DFT results

titanium hafnium oxide (Ti3HfO) in No. 221 by TM => DOS within ~0.2 eV of E_F 0.737 states/eV per atom
Ti-Ga compound TiGa7 in No. 225, +1% biaxial strain parallel to (001), zero out-of-plane strain by PBEsol+SOC => DOS within ~0.2 eV of E_F 0.540 states/eV per atom, total energy per atom referenced to zero strain 1.803 meV/atom, mean in-plane stress σ_∥ (positive = tensile) 1.703 GPa
lutetium zinc germanide (LuZnGe) in No. 194, at the lattice parameters of LaZnGe by OFR2 => DOS within ~0.2 eV of E_F 0.417 states/eV per atom
Cu-Ni compound Cu2Ni in No. 63 by r2SCAN => DOS within ~0.2 eV of E_F 0.506 states/eV per atom, G_Hill 70.31 GPa, Young's modulus E in the Hill approximation 187.2 GPa, Poisson's ratio (Hill) 0.331, longitudinal wave speed c_L in a polycrystal 5.469 km s⁻¹, polycrystalline transverse sound velocity 2.746 km s⁻¹
Rh-Fe compound Rh5Fe in No. 123, pressurized to 15 GPa by PBEsol (remark: not the ground state) => DOS within ~0.2 eV of E_F 1.207 states/eV per atom, spin polarization ratio near the Fermi energy 4.96 %, maximum local spin moment 2.061 Bohr magnetons, E_MCA (positive: easy axis, negative: easy plane) -0.044 meV/atom, magnetocrystalline anisotropy constant K (K > 0 for an easy axis) -0.561 MJ/m³, orbital part of the moment on the most strongly magnetic element 0.053 Bohr magnetons
AlB3NP3 in No. 6 by revTPSS => DOS within ~0.2 eV of E_F 0.085 states/eV per atom
calcium nickel silicide (CaNi3Si2) in No. 191 by TPSS => DOS within ~0.2 eV of E_F 0.623 states/eV per atom
Co-Sn compound CoSn4 in No. 125, +1% biaxial strain parallel to (001), zero out-of-plane strain by HSE06 (remark: doubtful) => DOS within ~0.2 eV of E_F 0.265 states/eV per atom, total energy per atom referenced to zero strain 3.009 meV/atom